First-principles data

HSE06 run on Pb3SeTe2 [Pmmn], (100) slab, 8.9 Å thick film finished: computed E_g^dir = 1.450 eV
r2SCAN+rVV10 run on ZrTi2Ni9 [C2/m] finished: electronic DOS in a window of about ±0.4 eV centered on the Fermi energy = 0.301 states/eV per atom
r2SCAN+D4 run on ordered In0.375Ga0.625P [Amm2], Li(i)^×, 32-atom host supercell, chemical potentials taken from the elemental phases finished: defect formation energy = 0.65 eV
PET-OMat-S (machine-learned potential) run on ZrPtIn [F-43m], (110) slab, 11.2 Å thick film finished: surface formation energy = 1.24 J/m2